| crystal | case | functional | remark | result |
|---|---|---|---|---|
| gas-phase reaction TiI4 + H2O → TiI3(OH) + HI | - | PBE0-D3(BJ) | - | magnitude of the transition state's imaginary frequency 872 cm-1; O-H distance in the transition state (breaking bond) 1.288 Å; Ti-I distance in the transition state (breaking bond) 3.416 Å; I-H distance in the transition state (forming bond) 1.813 Å; Ti-O distance in the transition state (forming bond) 1.880 Å |
| the gas-phase reaction SiEtF3 → SiHF3 + C2H4 | - | PBE0-D3(BJ) | - | magnitude of the transition state's imaginary frequency 570 cm-1; C-H distance in the transition state (breaking bond) 1.791 Å; Si-C distance in the transition state (breaking bond) 2.125 Å; Si-H distance in the transition state (forming bond) 1.565 Å |
| the gas-phase reaction AlH3(NMe3) + HF → AlH2F(NMe3) + H2 | - | PBE0-D3(BJ) | - | magnitude of the transition state's imaginary frequency 571 cm-1; F-H distance in the transition state (breaking bond) 1.099 Å; Al-H distance in the transition state (breaking bond) 1.768 Å; H-H distance in the transition state (forming bond) 1.091 Å; Al-F distance in the transition state (forming bond) 2.020 Å |
| the gas-phase reaction PH2(OiPr) → PH + iPrOH | - | PBE0-D3(BJ) | - | magnitude of the transition state's imaginary frequency 1459 cm-1; P-H distance in the transition state (breaking bond) 1.622 Å; P-O distance in the transition state (breaking bond) 1.888 Å; O-H distance in the transition state (forming bond) 1.179 Å |
| gas-phase reaction Hf(NMe2)4 + H2S → Hf(NMe2)3(SH) + HNMe2 | - | PBE0-D3(BJ) | - | magnitude of the transition state's imaginary frequency 369 cm-1; S-H distance in the transition state (breaking bond) 1.488 Å; Hf-N distance in the transition state (breaking bond) 2.122 Å; N-H distance in the transition state (forming bond) 1.553 Å; Hf-S distance in the transition state (forming bond) 3.087 Å |
| the gas-phase reaction CoCp2 → Co + [CH]1[CH][CH][CH]([CH]2[CH][CH][CH][CH]2)[CH]1 | - | PBE0-D3(BJ) | a ground state's spin is unsure; a bond opens before this saddle, over an unknown barrier | magnitude of the transition state's imaginary frequency 504 cm-1; shortest Co-C distance in the transition state (breaking bond) 2.266 Å; longest Co-C distance in the transition state (breaking bond) 2.595 Å; C-C distance in the transition state (forming bond) 1.948 Å |
| gas-phase reaction TiBr4 + H2O → TiBr3(OH) + HBr | - | PBE0-D3(BJ) | - | magnitude of the transition state's imaginary frequency 721 cm-1; O-H distance in the transition state (breaking bond) 1.318 Å; Ti-Br distance in the transition state (breaking bond) 2.975 Å; Br-H distance in the transition state (forming bond) 1.590 Å; Ti-O distance in the transition state (forming bond) 1.885 Å |
| gas-phase reaction GaMe2(OiPr) + H2O → GaMe2(OH) + iPrOH | - | PBE0-D3(BJ) | - | magnitude of the transition state's imaginary frequency 867 cm-1; O-H distance in the transition state (breaking bond) 1.195 Å; Ga-O distance in the transition state (breaking bond) 1.981 Å; O-H distance in the transition state (forming bond) 1.234 Å; Ga-O distance in the transition state (forming bond) 2.015 Å |
| the gas-phase reaction SiMe3(OMe) + HF → SiMe3F + MeOH | - | PBE0-D3(BJ) | - | magnitude of the transition state's imaginary frequency 338 cm-1; F-H distance in the transition state (breaking bond) 1.346 Å; Si-O distance in the transition state (breaking bond) 1.869 Å; O-H distance in the transition state (forming bond) 1.049 Å; Si-F distance in the transition state (forming bond) 2.007 Å |
| gas-phase reaction Al(C2H5)2Cl → AlH(C2H5)Cl + C2H4 | - | PBE0-D3(BJ) | - | magnitude of the transition state's imaginary frequency 640 cm-1; C-H distance in the transition state (breaking bond) 1.746 Å; Al-C distance in the transition state (breaking bond) 2.122 Å; Al-H distance in the transition state (forming bond) 1.662 Å |
| gas-phase reaction AlH2(OEt) → AlH3 + MeCHO | - | PBE0-D3(BJ) | - | magnitude of the transition state's imaginary frequency 234 cm-1; C-H distance in the transition state (breaking bond) 2.196 Å; Al-O distance in the transition state (breaking bond) 1.968 Å; Al-H distance in the transition state (forming bond) 1.645 Å |
| gas-phase reaction SbH2(OEt) → SbH2(OH) + C2H4 | - | PBE0-D3(BJ) | - | magnitude of the transition state's imaginary frequency 1538 cm-1; C-H distance in the transition state (breaking bond) 1.538 Å; O-C distance in the transition state (breaking bond) 1.716 Å; O-H distance in the transition state (forming bond) 1.148 Å |
| gas-phase reaction Mo(OMe)4 → MoH(OMe)3 + HCHO | - | PBE0-D3(BJ) | a ground state's spin is unsure | magnitude of the transition state's imaginary frequency 832 cm-1; C-H distance in the transition state (breaking bond) 1.539 Å; Mo-O distance in the transition state (breaking bond) 2.037 Å; Mo-H distance in the transition state (forming bond) 1.705 Å |
| gas-phase reaction AlCl2(NHMe) → AlHCl2 + HN=CH2 | - | PBE0-D3(BJ) | - | magnitude of the transition state's imaginary frequency 470 cm-1; C-H distance in the transition state (breaking bond) 1.854 Å; Al-N distance in the transition state (breaking bond) 1.941 Å; Al-H distance in the transition state (forming bond) 1.671 Å |
| gas-phase reaction Mo(NEtMe)5 → MoH(NEtMe)4 + MeN=CHMe | - | PBE0-D3(BJ) | - | magnitude of the transition state's imaginary frequency 310 cm-1; C-H distance in the transition state (breaking bond) 1.797 Å; Mo-N distance in the transition state (breaking bond) 2.398 Å; Mo-H distance in the transition state (forming bond) 1.806 Å |
| gas-phase reaction AsH2(OEt) → AsH2(OH) + C2H4 | - | PBE0-D3(BJ) | - | magnitude of the transition state's imaginary frequency 1714 cm-1; C-H distance in the transition state (breaking bond) 1.413 Å; O-C distance in the transition state (breaking bond) 1.870 Å; O-H distance in the transition state (forming bond) 1.231 Å |
| gas-phase reaction TiCp2Cl2 + H2O → TiCp2Cl(OH) + HCl | - | PBE0-D3(BJ) | - | magnitude of the transition state's imaginary frequency 121 cm-1; O-H distance in the transition state (breaking bond) 1.043 Å; Ti-Cl distance in the transition state (breaking bond) 3.117 Å; Cl-H distance in the transition state (forming bond) 1.742 Å; Ti-O distance in the transition state (forming bond) 2.199 Å |
| the gas-phase reaction W(NEt2)6 → W(NHEt)(NEt2)5 + C2H4 | - | PBE0-D3(BJ) | - | magnitude of the transition state's imaginary frequency 1090 cm-1; C-H distance in the transition state (breaking bond) 1.648 Å; N-C distance in the transition state (breaking bond) 1.535 Å; N-H distance in the transition state (forming bond) 1.161 Å |
| gas-phase reaction Si(NHEt)(NMe2)3 → Si(NH2)(NMe2)3 + C2H4 | - | PBE0-D3(BJ) | - | magnitude of the transition state's imaginary frequency 877 cm-1; C-H distance in the transition state (breaking bond) 1.762 Å; N-C distance in the transition state (breaking bond) 1.563 Å; N-H distance in the transition state (forming bond) 1.128 Å |
| gas-phase reaction SiH3OCH(CH2N(CH3)2)(CH3) → Hdmap + SiH2 | Hdmap: 1-dimethylamino-2-propanol | PBE0-D3(BJ) | - | magnitude of the transition state's imaginary frequency 679 cm-1; Si-H distance in the transition state (breaking bond) 1.547 Å; Si-O distance in the transition state (breaking bond) 2.843 Å; O-H distance in the transition state (forming bond) 1.632 Å |
| gas-phase reaction GeH3(tBu) → GeH4 + Me2C=CH2 | - | PBE0-D3(BJ) | - | magnitude of the transition state's imaginary frequency 1106 cm-1; C-H distance in the transition state (breaking bond) 1.704 Å; Ge-C distance in the transition state (breaking bond) 2.306 Å; Ge-H distance in the transition state (forming bond) 1.763 Å |
| gas-phase reaction SiBr3N(CH3)2 → CH3NCH2 + SiHBr3 | - | PBE0-D3(BJ) | - | magnitude of the transition state's imaginary frequency 829 cm-1; C-H distance in the transition state (breaking bond) 1.824 Å; Si-N distance in the transition state (breaking bond) 1.812 Å; Si-H distance in the transition state (forming bond) 1.626 Å |
| gas-phase reaction Y(OEt)3 → YH(OEt)2 + MeCHO | - | PBE0-D3(BJ) | - | magnitude of the transition state's imaginary frequency 175 cm-1; C-H distance in the transition state (breaking bond) 2.858 Å; Y-O distance in the transition state (breaking bond) 2.346 Å; Y-H distance in the transition state (forming bond) 2.053 Å |
| gas-phase reaction Ti(N(CH3)2)4 → Ti(CH3NCH2)(N(CH3)2)2 + HN(CH3)2 | - | PBE0-D3(BJ) | - | magnitude of the transition state's imaginary frequency 1416 cm-1; C-H distance in the transition state (breaking bond) 1.447 Å; Ti-N distance in the transition state (breaking bond) 2.117 Å; N-H distance in the transition state (forming bond) 1.327 Å |